Calculated properties

[DFT (LDA)] SnGeSi8C10 (space group Pm) (remark: doubtful: it includes the strain energy of another functional's geometry): energy of mixing from SnSi4C5 and GeSi4C5 in the R3m structure = -0.034 meV/atom